Calculations on the (001) face of triclinic SmWO3N [P-1] with r2SCAN (remark: 4f levels left out) yield an E_vac − E_VBM of 6.81 eV.